DFT results

- orthorhombic ZnIrNb in No. 63: r²SCAN ε_2^inter(0.5 eV) 27, ε_2^inter(0.75 eV) 30, ε_2^inter(1 eV) 30, ε_2^inter(1.25 eV) 25, ε_2^inter(1.5 eV) 25, ε_2^inter(2 eV) 22
- ZrNi2Cu in Pmmn: r²SCAN ε_2^inter(3 eV) 15, ε_2^inter(5 eV) 9.7
- tetragonal Y₅CS₄ in No. 139: r²SCAN ε_2^inter(3 eV) 3.4, ε_2^inter(5 eV) 4.6
- orthorhombic RhPdCuSe₄ in No. 74: r²SCAN ε_2^inter(3 eV) 11, ε_2^inter(5 eV) 4.9
- rhombohedral BiRh₃Mg₃ in No. 166: r²SCAN ε_2^inter(3 eV) 7.2, ε_2^inter(5 eV) 7.5
- cubic RuNb₃ in No. 225: r²SCAN ε_2^inter(0.5 eV) 76, ε_2^inter(0.75 eV) 77, ε_2^inter(1 eV) 72, ε_2^inter(1.25 eV) 69, ε_2^inter(1.5 eV) 52, ε_2^inter(2 eV) 31
- Ca2Ag in P-62m: r²SCAN ε_2^inter(0.5 eV) 51, ε_2^inter(0.75 eV) 47, ε_2^inter(1 eV) 37, ε_2^inter(1.25 eV) 23, ε_2^inter(1.5 eV) 14, ε_2^inter(2 eV) 6.8
- cubic Mg₄ScBa in No. 216: r²SCAN ε_2^inter(0.5 eV) 81, ε_2^inter(0.75 eV) 79, ε_2^inter(1 eV) 30, ε_2^inter(1.25 eV) 17, ε_2^inter(1.5 eV) 8.9, ε_2^inter(2 eV) 14
- Th2Zn17-type Fe₁₇Gd₂: r²SCAN ε_2^inter(0.5 eV) 86, ε_2^inter(0.75 eV) 53, ε_2^inter(1 eV) 35, ε_2^inter(1.25 eV) 28, ε_2^inter(1.5 eV) 23, ε_2^inter(2 eV) 20
- tetragonal Ga₂Rh₂SrB in No. 123: r²SCAN ε_2^inter(0.5 eV) 20, ε_2^inter(0.75 eV) 21, ε_2^inter(1 eV) 32, ε_2^inter(1.25 eV) 21, ε_2^inter(1.5 eV) 19, ε_2^inter(2 eV) 9.6
- monoclinic Pd₃RhB₂ in No. 6: r²SCAN ε_2^inter(3 eV) 11, ε_2^inter(5 eV) 9.6
- Zr2Zn2InAl in P-6m2: r²SCAN ε_2^inter(0.5 eV) 56, ε_2^inter(0.75 eV) 32, ε_2^inter(1 eV) 27, ε_2^inter(1.25 eV) 24, ε_2^inter(1.5 eV) 21, ε_2^inter(2 eV) 18
- monoclinic Au₆Ag₂Pt in No. 12: r²SCAN ε_2^inter(0.5 eV) 57, ε_2^inter(0.75 eV) 28, ε_2^inter(1 eV) 12, ε_2^inter(1.25 eV) 9.5, ε_2^inter(1.5 eV) 9.9, ε_2^inter(2 eV) 10
- cubic IrMg in No. 221: r²SCAN ε_2^inter(3 eV) 8.3, ε_2^inter(5 eV) 4.9
- tetragonal AgSbSeS in No. 123: r²SCAN ε_2^inter(3 eV) 6.9, ε_2^inter(5 eV) 7.7
- tetragonal ScLaP in No. 129: r²SCAN ε_2^inter(0.5 eV) 27, ε_2^inter(0.75 eV) 32, ε_2^inter(1 eV) 23, ε_2^inter(1.25 eV) 15, ε_2^inter(1.5 eV) 14, ε_2^inter(2 eV) 11
- Pd5Au2Sn in I4/mmm: r²SCAN ε_2^inter(3 eV) 10, ε_2^inter(5 eV) 5.4
- TaNiAu in Imm2: r²SCAN ε_2^inter(0.5 eV) 12, ε_2^inter(0.75 eV) 18, ε_2^inter(1 eV) 22, ε_2^inter(1.25 eV) 27, ε_2^inter(1.5 eV) 18, ε_2^inter(2 eV) 20
- rhombohedral Rh₄MnSc₃ in No. 166: r²SCAN ε_2^inter(0.5 eV) 41, ε_2^inter(0.75 eV) 55, ε_2^inter(1 eV) 48, ε_2^inter(1.25 eV) 37, ε_2^inter(1.5 eV) 26, ε_2^inter(2 eV) 14
- BaAg2Al4 in Cmmm: r²SCAN ε_2^inter(3 eV) 13, ε_2^inter(5 eV) 2.4
- tetragonal ZnAu₆Pd in No. 139: r²SCAN ε_2^inter(0.5 eV) 59, ε_2^inter(0.75 eV) 14, ε_2^inter(1 eV) 6.0, ε_2^inter(1.25 eV) 8.2, ε_2^inter(1.5 eV) 8.0, ε_2^inter(2 eV) 10
- tetragonal RhNbTiHf in No. 99: r²SCAN ε_2^inter(3 eV) 17, ε_2^inter(5 eV) 10
- rhombohedral SnHf₄S₈ in No. 166: r²SCAN ε_2^inter(3 eV) 11, ε_2^inter(5 eV) 5.8
- tetragonal AlZn₃ in No. 123: r²SCAN ε_2^inter(0.5 eV) 88, ε_2^inter(0.75 eV) 24, ε_2^inter(1 eV) 18, ε_2^inter(1.25 eV) 13, ε_2^inter(1.5 eV) 7.8, ε_2^inter(2 eV) 11
- orthorhombic In₂Ag₁₀Ca in No. 69: r²SCAN ε_2^inter(3 eV) 3.4, ε_2^inter(5 eV) 3.8
- cubic nickel diphosphide in No. 205: r²SCAN ε_2^inter(0.5 eV) 0.85, ε_2^inter(0.75 eV) 3.3, ε_2^inter(1 eV) 9.3, ε_2^inter(1.25 eV) 14, ε_2^inter(1.5 eV) 22, ε_2^inter(2 eV) 29
- rhombohedral In₂Li₃ in No. 166: r²SCAN ε_2^inter(0.5 eV) 12, ε_2^inter(0.75 eV) 4.9, ε_2^inter(1 eV) 3.9, ε_2^inter(1.25 eV) 5.7, ε_2^inter(1.5 eV) 14, ε_2^inter(2 eV) 17
- orthorhombic AuPtLaCa in No. 38: r²SCAN ε_2^inter(0.5 eV) 55, ε_2^inter(0.75 eV) 36, ε_2^inter(1 eV) 27, ε_2^inter(1.25 eV) 19, ε_2^inter(1.5 eV) 13, ε_2^inter(2 eV) 6.8
- cubic BiMn₆O₁₂P in No. 216: r2SCAN+U ε_2^inter(3 eV) 2.4, ε_2^inter(5 eV) 3.1
- trigonal Al₈Mg₃Y in No. 156: r²SCAN ε_2^inter(3 eV) 15, ε_2^inter(5 eV) 3.1
- monoclinic Zn₁₁PdSc in No. 12: r²SCAN ε_2^inter(3 eV) 20, ε_2^inter(5 eV) 4.8
- AgMnCr4S8 in F-43m: r²SCAN ε_2^inter(3 eV) 7.0, ε_2^inter(5 eV) 6.5